DFT results

Cu2ZnSn0.125Ge0.875S4 in No. 82, randomly substituted solid solution / DFT-HSE06 / gap from the valence-band maximum to the conduction-band edge at zone-boundary k = (0.5, 0.5, 0) 2.00 eV
perovskite strontium hafnium sulfide in No. 62, Eu_{Sr} center / r2SCAN with HSE06 band edges / zero-phonon line (ZPL) for electron capture at q = +1 1.37 eV / reorganisation energy λ for electron capture by a centre of charge +1 0.26 eV / mean phonon energy ħω for electron capture at q = +1 29 meV / Huang–Rhys factor S (lower bound, electron capture, q = +1) 8.9 / classical electron capture barrier for charge state +1 1.23 eV / photoluminescence peak energy for radiative recombination of a conduction-band electron with the defect in charge state +1 1.12 eV
CaWO4 in I41/a, O vacancy / r2SCAN with HSE06 band edges (remark: further charges may be stable) / charge-state transition level (2+/1+) referenced to the VBM 2.44 eV / charge-state transition level (2+/1+) under the CBM 3.25 eV / charge-state transition level (1+/0) referenced to the VBM 3.63 eV / charge-state transition level (1+/0) under the CBM 2.06 eV
ScCoGa2 in Cmcm, (001) surface, ending in Ga over ScCo / DFT-r2SCAN / half the trace of the surface stress tensor (tensile positive) 2.4 N/m
TeO2 (tellurium dioxide) in No. 15, O_{i} center / DFT-HSE06 (remark: further charges may be stable) / charge-state transition level (0/2−) referenced to the VBM 2.12 eV / charge-state transition level (0/2−) under the CBM 1.65 eV
monoclinic GaAlO3 in C2/m, Cl on O's site, site 4i at 0.17 0 0.62 / r2SCAN with HSE06 band edges (remark: further charges may be stable) / no. of unpaired electrons for defect charge +1 0.00 / no. of unpaired electrons for defect charge 0 1
K8At5Br3 in R-3m, interstitial Br, in the growth that favours it most / r2SCAN+rVV10 with HSE06 band edges / E_form at the VBM (q = +1) -0.06 eV / E_form at the VBM (q = 0) 1.40 eV / E_form at the VBM (q = -1) 3.30 eV
half-Heusler titanium cobalt antimonide in No. 216, (111) slab, outermost layer Sb, subsurface Co / DFT-r2SCAN / workfunction 4.63 eV
Cs2PoI6 in No. 225, (110) slab, outermost layer half a layer of I, subsurface Cs2PoI2, from the bulk band edges / r2SCAN+rVV10 / ionization energy 6.29 eV
Cr2CeSi2C in No. 123, (101) slab, outermost layer half a layer of CrC, subsurface Si / DFT-r2SCAN / surface energy γ 1.74 J m-2
patrónite (vanadium tetrasulfide), (010) slab, outermost layer S, subsurface 2 S, from the bulk band edges / DFT-HSE06 / electron affinity (EA) 3.31 eV
chalcopyrite BeSiAs2 in I-42d, C on As's site / r2SCAN with HSE06 band edges / charge-state transition level (0/1−) referenced to the VBM 0.06 eV / charge-state transition level (0/1−) under the CBM 1.60 eV
Ca3SrTe4 in No. 65, H_{i} center / r2SCAN+rVV10 with HSE06 band edges / charge-state transition level (1+/1−) referenced to the VBM 1.01 eV / charge-state transition level (1+/1−) under the CBM 1.31 eV
TaLaBa2O6 in No. 14, V_{Ba} center, in the growth that favours it most / r2SCAN with HSE06 band edges (remark: further charges may be stable) / formation energy ΔE_f with the Fermi level at the center of the bandgap 0.33 eV
GaAl2N3 in Cm, (111) surface, ending in Ga2AlN3 over Al3N3 and, on the other side, ending in Al3N3 over Ga2AlN3 / DFT-r2SCAN / γ_avg 2.22 J m-2 / occupied surface-state level above the bulk VBM 0.37 eV / bulk CBM minus lowest unoccupied surface-state energy 0.74 eV / mean tensile surface stress averaged over in-plane directions -1.7 N/m
WCoBa2O6 in No. 225, (110) slab, outermost layer 2 O, subsurface Ba2CoWO2 / r2SCAN+U / outward relaxation of surface O atoms relative to the slab center -0.10 angstrom
HgWO4 (mercury tungstate) in No. 15, (111) slab, outermost layer O, subsurface O and O, from the bulk band edges / DFT-HSE06 / ionization energy 8.26 eV
wurtzite AlN in P63mc, Mg on Al's site next to a vacancy of Al / DFT-HSE06 (remark: Mg_Al–v_Al can rearrange into a lower defect) / total spin moment for q = -2 2 μ_B / total spin moment for q = -3 1 μ_B
BN1−xSbx (x = 0.036) in No. 11, randomly substituted solid solution / r2SCAN+rVV10 (remark: The cell didn't keep the structure that is given, since its atoms moved up to 2.7 Å from their sites and it was strained by 63%, so its values are those of a distorted form) / volume 10.1 Å^3/atom
monoclinic zirconia in No. 14, La_{Zr}–Si_{Zr} complex / DFT-r2SCAN / charge-state transition level (0/1−) referenced to the VBM 0.59 eV
orthorhombic ruthenium sesquisilicide, H_{i} center / DFT-HSE06 / charge-state transition level (1+/0) referenced to the VBM 1.09 eV / charge-state transition level (1+/0) under the CBM 0.00 eV
CoxZn1−xPt (x = 0.5) in No. 123, randomly substituted solid solution / DFT-r2SCAN / average first-neighbour Co–Co interatomic distance 2.71 angstrom / mean separation between nearest-neighbor cobalt and zinc atoms 2.81 angstrom / mean separation between nearest-neighbor cobalt and platinum atoms 2.66 angstrom / average first-neighbour Zn–Zn interatomic distance 2.82 angstrom / mean separation between nearest-neighbor zinc and platinum atoms 2.66 angstrom
2H-tungsten diselenide, Nb_{W}–H_{i} complex / DFT-HSE06 / complex binding energy for Nb_{W}¹⁻ + H_{i}¹⁺ → (Nb_{W}-H_{i})⁰ (positive means attraction) 0.67 eV
TiZr3Ba4O12 in No. 107, V_{O} center, site 2a at 0 0 -0.0 / DD-RSH-CAM (remark: further charges may be stable; By its imaginary polar vibration the perfect crystal would distort at 0 K, and these numbers are for the undistorted form) / charge-state transition level (2+/1+) referenced to the VBM 4.17 eV / charge-state transition level (2+/1+) under the CBM 1.12 eV / charge-state transition level (1+/0) referenced to the VBM 5.01 eV / charge-state transition level (1+/0) under the CBM 0.28 eV